- a single Cu adatom on two layers of pseudomorphic Ru on Cu(111): transition-state theory on RPBE (remark: not checked against measurements; the adatom is partly embedded, or the surface buckles under it; probably depends on the cell's size; the added element's arrangement is assumed; the prefactor is assumed, and may be tenfold off) per-path rate constant for hopping in the lowest-barrier direction at 25 °C 0.019 s⁻¹, per-path rate constant for hopping in the lowest-barrier direction at 100 °C 19 s⁻¹, per-path rate constant for hopping in the lowest-barrier direction at 250 °C 58000 s⁻¹, per-path rate constant for hopping in the lowest-barrier direction at 400 °C 5.2e+06 s⁻¹
- single ruthenium adatom on two pseudomorphic layers of Cu on Ru(0001): transition-state theory on RPBE (remark: not checked against measurements; the adatom is metastable, as it's lower once it enters or rearranges the surface; the added element's arrangement is assumed; the prefactor is assumed, and may be tenfold off) per-path rate constant for hopping in the lowest-barrier direction at 25 °C 2.3e+11 s⁻¹